crystal  system  functional  remark  quadrupole coupling C_Q of ¹⁷O [MHz]  field-gradient asymmetry η
amorphous InGaZnO4  O atom (bonded to 1 Ga and 2 Zn; 2.85 Å from the defect) at interstitial H (charge +1; as a hydroxyl; nearest metals Zn at 2.3 Å, Zn at 2.4 Å, Zn at 2.5 Å, In at 2.5 Å and In at 2.7 Å)  r2SCAN  such values missed their lab check; a learned potential made the glass  -4.54  0.50